crystal	space group	case	functional	remark	lower end of the stable charge-state range [e]
lead zirconate titanate 50/50	R3m	F interstitial (F_i)	HSE06 hybrid DFT	a lower state may be missing; a further charge may be stable; this method missed its lab check	-1
sphalerite zinc telluride	-	Si dopant on a Zn site (Si_Zn)	HSE06 hybrid DFT	a charge may not be stable	-2
diamond cubic elemental silicon	Fd-3m	Cl at a substitutional site (Cl_Si)	HSE06 hybrid DFT	-	0.00
cubic aluminium antimonide	-	Cu interstitial (Cu_i)	HSE06 hybrid DFT	a lower state may be missing; the guest may have taken a host atom's site; a further charge may be stable; this method missed its lab check	-1
4H-carborundum	-	Fe dopant on a Si site (Fe_Si), substitutional site 2b, coordination number 4 with C ligands, mean bond length at the site 1.89 Å	DD-RSH-CAM	a charge may not be stable; this method missed its lab check	-2
As2Se3	C2/m	Sb on Se's site, on the 4i site with 3 As neighbours at a mean 2.58 Å	r2SCAN+rVV10 with HSE06 band edges	this method missed its lab check	-1
B-ditantalum pentoxide	C2/c	Pt interstitial (Pt_i)	r2SCAN with HSE06 band edges	a lower state may be missing; a further charge may be stable	0.00
antimonselite (diantimony triselenide)	-	Er dopant on a Sb site (Er_Sb), 4c site, 6-fold coordinated by selenium, average site–Se distance 2.95 Å	HSE06 hybrid DFT	a charge may not be stable	-2
ordered Sc0.125Al0.875N	Cm	C dopant on a N site (C_N), ordered alloy, Wyckoff position 4b coordinated by 3 Al and 1 Sc atoms at 1.91 Å on average	r2SCAN with HSE06 band edges	a further charge may be stable; this method missed its lab check	-1
cassiterite (stannic oxide)	-	erbium atom occupying a tin lattice site	DD-RSH-CAM	a lower state may be missing; a further charge may be stable; this method missed its lab check	-1
cubic boron monophosphide	-	Mo interstitial (Mo_i)	HSE06 hybrid DFT	a lower state may be missing; this method missed its lab check	0.00
2H-tungsten(IV) selenide	-	N interstitial (N_i)	HSE06 hybrid DFT	a lower state may be missing; this method missed its lab check	-1
rhombohedral germanium(II) telluride	-	Ru interstitial (Ru_i)	HSE06 hybrid DFT	a lower state may be missing; a charge may not be stable; a further charge may be stable; this method missed its lab check	-2
CuAu-I Ga0.5Al0.5As	-	Ag interstitial (Ag_i), chemically ordered alloy	DD-RSH-CAM	a lower state may be missing; the guest may have taken a host atom's site; this method missed its lab check	-1
zinc-blende cadmium monosulfide	-	As dopant on a S site (As_S)	r2SCAN with HSE06 band edges	this method missed its lab check	-1
beta-trisilicon tetranitride	P6_3/m	H dopant on a N site (H_N), 2c site, 3-fold coordinated by silicon, average site–Si distance 1.73 Å	DD-RSH-CAM	a charge may not be stable; the carriers may be the host's own	-4